{"compound": "free-standing (001) slab of polar orthorhombic (Pca21) HfO2 with 2 cation layers", "system": "polar axis ∥ c, double-sided H2O adsorption at 2 per 26 Å² per face", "method": "r²SCAN+rVV10", "remark": "not checked against measurements; includes the effect of the field from its faces' net charge; it may have no barrier to the lower form; only metastable", "half the slab's total excess 2D stress along the 5.01 Å lattice vector (tensile positive) [N/m]": -1.70, "excess in-plane normal force per unit width per face perpendicular to the 5.01 Å cell edge (positive in tension) [N/m]": 0.66, "abs. excess shear stress (per face, along the 5.01 Å cell axis) [N/m]": 0.15}